| compound | system | functional | remark | log10 of the reverse rate coefficient in s⁻¹ per surface site at 300 °C, for unit coverages of the reacting species |
|---|---|---|---|---|
| HCOOH* → CHOH* + O* on Ru(0001) already carrying 2.0 × 10¹⁴ CH2CHCHCH2/cm² | simulation cell of 1.02 nm² in the surface plane | harmonic transition-state theory on rev-vdW-DF2 | this method missed its lab check on clean surfaces' barriers; an adsorbed state may be short-lived | 2.6 |